Simulation summary

AlN, O-Zn pair (O(N)–Zn(Al)), charge +1, spin 1/2, about Cs symmetry, nucleus: Al with 4 N at 1.87 to 1.91 Å, 1.91 Å from the atom with the most spin, mean of 2 alike by PBEsol on HSE06 geometries (remark: the isotropic part lacks core polarization) -> isotropic component of the aluminum-27 hyperfine interaction -12.6 MHz, ²⁷Al dipolar hyperfine coupling b (A_∥ = a_iso + 2b) 0.41 MHz